Simulation summary

r2SCAN predicts that Hf4Nb2Pt6In4SnSb in C2, No. 5 has a decomposition energy (negative if stable) of 24 meV/atom and a Fermi-level density of states of 0.70 per eV per atom.

r2SCAN predicts that InSn4Sb in R-3m, No. 166 has a decomposition energy (negative if stable) of 133 meV/atom and a Fermi-level density of states of 0.32 per eV per atom.

r2SCAN gives Ti7MoN8 in Cmmm a decomposition energy (negative if stable) of 30 meV/atom and a Fermi-level density of states of 0.38 per eV per atom.

r2SCAN gives BiGeBO5 in P31 (remark: with spin-orbit coupling) a decomposition energy (negative if stable) of 54 meV/atom.

r²SCAN+rVV10 gives Ag4PbMg13In2Te20 in I-4 a decomposition energy (negative if stable) of 42 meV/atom and a cohesive energy E_c of 3.09 eV atom⁻¹.

r2SCAN gives LiMg15Al2Te18 in P-1 a decomposition energy (negative if stable) of 37 meV/atom.

r²SCAN+rVV10 gives Ca15Mg6Sb4As2S12 in C2/m, No. 12 a decomposition energy (negative if stable) of 77 meV/atom.

r2SCAN predicts that monoclinic GaAlO3 in C2/m has a decomposition energy (negative if stable) of 2 meV/atom.

r2SCAN predicts that Hf6W3Mo2Re6Zn in C2, No. 5 has a decomposition energy (negative if stable) of 39 meV/atom, a cohesive energy E_c of 6.96 eV atom⁻¹ and a Fermi-level density of states of 0.66 per eV per atom.

r2SCAN gives Ba4Cu7Sc2AlO6 in Imm2, No. 44 a decomposition energy (negative if stable) of 59 meV/atom and a Fermi-level density of states of 0.21 per eV per atom.

r2SCAN gives MnPt4 in Cmmm, No. 65 a decomposition energy (negative if stable) of -3 meV/atom and a Fermi-level density of states of 0.72 per eV per atom.

r2SCAN predicts that Mn3Si in P42/n, No. 86 has a decomposition energy (negative if stable) of 80 meV/atom and a Fermi-level density of states of 0.51 per eV per atom.

r²SCAN+rVV10 predicts that OsSbS in Pbca, No. 61 has a decomposition energy (negative if stable) of 11 meV/atom.

r2SCAN gives Ru4GaGe3 in Im-3m a decomposition energy (negative if stable) of 20 meV/atom and a Fermi-level density of states of 0.23 per eV per atom.

HSE06 gives Ca4Al6O12(O2) in Fmm2, No. 42 a decomposition energy (negative if stable) of 8 meV/atom.

r²SCAN+U predicts that Cu5AuGe5BO18 in P1, No. 1 has a decomposition energy (negative if stable) of 75 meV/atom.